First-principles data

Crystal & Case & Method & Remark & Shortest of 4 reacting Ru–C distances in the TS geometry [angstrom] & Longest of the 4 reacting Ru–C distances at the transition state [angstrom] & Transition-state Ru–Cu distance (reacting atoms) [angstrom] & Transition-state C–Cu distance (reacting atoms) [angstrom] \\
\hline
clean Cu(111) surface & reaction Ru(chd)(CO)3 → Ru(CO)3* + chd* (Ru(chd)(CO)3 = tricarbonyl(1,3-cyclohexadiene)ruthenium) at a full inhibitor layer of acetylacetone (enol) (bound by Hacac → C5H7O2* + ½ H2; 2.7 per nm²), less one molecule per cell,, 1.48 nm² cell & r2SCAN+rVV10 & the inhibitors move aside, over an unknown barrier & 3.02 & 4.98 & 2.52 & 3.67 \\